First-principles data

DFT-LDA gives Sr2ZrNbO6 (space group P4/mmm) an average DOS within approximately ±0.2 eV of the Fermi level of 0.223 states/eV per atom.

GGA-PBEsol predicts that In3TlSb2Bi2 (space group Cm) (remark: doubtful) has an average DOS within approximately ±0.2 eV of the Fermi level of 0.076 states/eV per atom.

optB88-vdW predicts that Pb2TiMoO6 (space group Fm-3m) has an average DOS within approximately ±0.2 eV of the Fermi level of 0.404 states/eV per atom and a spin polarisation near the Fermi level of 11.66 %.

PW91 predicts that Zr3Cu4Ge2 (space group P-62m) has an average DOS within approximately ±0.2 eV of the Fermi level of 0.363 states/eV per atom.

GGA-PBEsol gives Sr2TiNbO6 (space group P4/mmm) an average DOS within approximately ±0.2 eV of the Fermi level of 0.208 states/eV per atom, a G_VRH of 103.8 GPa, a Young's modulus E in the Hill approximation of 262.2 GPa, a C11 of 316.5 GPa, a C12 of 140.4 GPa and a C13 of 96.21 GPa.

DFT-LDA predicts that CsAg2SbTe4 (space group I-42m) (remark: doubtful) has an average DOS within approximately ±0.2 eV of the Fermi level of 0.149 states/eV per atom.

GGA-PBEsol predicts that Cs2InTiH6 (space group Fm-3m) has an average DOS within approximately ±0.2 eV of the Fermi level of 0.638 states/eV per atom, a spin polarisation near the Fermi level of 99.99 % and a maximum site-projected spin moment of 0.754 μB.

GGA-PBEsol predicts that Fe2SeTe (space group P-6m2) (-3% [1-100] uniaxial strain) has an average DOS within approximately ±0.2 eV of the Fermi level of 0.975 states/eV per atom, a spin polarisation near the Fermi level of -16.68 %, a maximum site-projected spin moment of 1.577 μB, an elastic strain energy of 5.310 meV/atom and a tension-positive uniaxial stress of -3.469 GPa.

r²SCAN predicts that Ti2NbN3 (space group Immm) (+2.25% biaxial strain in the (001) plane, other dimensions held) has an average DOS within approximately ±0.2 eV of the Fermi level of 0.434 states/eV per atom, an elastic strain energy of 20.64 meV/atom and an average of the two in-plane principal stresses (tension taken as positive) of 14.44 GPa.

GFN1-xTB (tight binding) predicts that GaB3As4 (space group Imm2) (under 3 GPa) (remark: doubtful: it relaxed to a cell whose proportions differ from the given one's by over 8%) has an average DOS within approximately ±0.2 eV of the Fermi level of 0.139 states/eV per atom.

PW91 gives CoFe (space group Cmmm) an average DOS within approximately ±0.2 eV of the Fermi level of 0.848 states/eV per atom, a mean carrier speed at the Fermi energy of 3.767 10⁵ m/s, a spin polarisation near the Fermi level of -62.92 % and a maximum site-projected spin moment of 2.618 μB. In experiments on CoFe (Pm-3m), the ordered moment is 2.9 μB (for Fe).

r²SCAN+SOC predicts that TaW2Ge3Si3 (space group Cm) has an average DOS within approximately ±0.2 eV of the Fermi level of 0.233 states/eV per atom.

GGA-PBEsol gives Zr3TiN4 (space group R-3m) an average DOS within approximately ±0.2 eV of the Fermi level of 0.328 states/eV per atom.

GGA-PBEsol gives CoPt2NiSi4 (space group Pm) ((001) biaxial strain, ε = +0.5%) an average DOS within approximately ±0.2 eV of the Fermi level of 0.255 states/eV per atom, an elastic strain energy of 0.705 meV/atom and an average of the two in-plane principal stresses (tension taken as positive) of 1.662 GPa.

AM05 predicts that Ba2TiNbO6 (space group P4/mmm) has an average DOS within approximately ±0.2 eV of the Fermi level of 0.203 states/eV per atom.

GGA-PBE predicts that InPN2 (space group P3m1) has an average DOS within approximately ±0.2 eV of the Fermi level of 0.131 states/eV per atom.